ordered Hf0.5Zr0.5O2 in Pc (+1.6% biaxial strain in the (001) plane) was studied in PET-OMAD-S (machine-learned potential), where its cell volume per atom equals 11.3 Å^3/atom.

InCo2Sb in P-6m2 was studied in vdW-DF-cx, where its magnetic moment per atom equals 0.37 μB/atom.

Within DFT-PBE, ScTe2Sb3Se in R3m (-3% biaxial strain in the (10-10) plane) is found to have a cell volume per atom of 28.7 Å^3/atom.

Nb2TiVO8 in Cmm2 was studied in DFT (r2SCAN), where its magnetic moment per atom equals 0.25 μB/atom.

Within DFT-PBE, PtPdAu6 in P4/mmm (-1.2% biaxial strain in the (001) plane) is found to have a theoretical band-gap energy of 0.00 eV.

SeSi3O8 in C2 was studied in DFT-PBE (remark: doubtful), where its directional harmonic mean hole mass ⟨1/m_h*⟩⁻¹ equals 2.752 m0.

Within DFT-PBEsol, Li2Sr6SbAsO12 in R-3 (-1.6% biaxial strain in the (11-20) plane) (remark: doubtful) is found to have a directional harmonic mean hole mass ⟨1/m_h*⟩⁻¹ of 1.944 m0.

Within RPBE, Cr2O3 in R-3c (+2.4% shear strain between [11-20] and [1-100]) is found to have a magnetic moment per atom of 0.00 μB/atom.